| Formula | Space group | System | Method | Remark | Result |
|---|---|---|---|---|---|
| SrRuAl2 | Cmcm | - | DFT (r2SCAN) | - | ΔE_f -0.39 eV atom⁻¹ |
| hexagonal Al2GaMn | P63/mmc | ferromagnetic alignment | DFT-LDA | doubtful | cell volume per atom 14.1 Å^3/atom |